a bilayer of GaSe-type In2SSe (S-In-In-Se from the bottom) on InSe with its upper layer shifted 7/12 of the cell's long diagonal from AbbA AbbA stacking, sites lettered from the bottom, anions in capitals, strained to a common lattice, AbbA BccB is at 1/3 | r2SCAN+rVV10 (remark: not checked against measurements) | E − E(AbbA BccB) 11.67 meV per unit cell | d_int (distance between the layers' facing atomic planes) 3.137 Å | electrostatic potential of the top vacuum region relative to the bottom one 122.8 mV
a parallel bilayer of InSe midway between AbbA BccB and AbbA CaaC stacking, at -1% biaxial strain, sites lettered from the bottom, anions in capitals | r2SCAN+rVV10 (remark: not checked against measurements) | E − E(AbbA BccB) 17.55 meV per unit cell | d_int (distance between the layers' facing atomic planes) 3.279 Å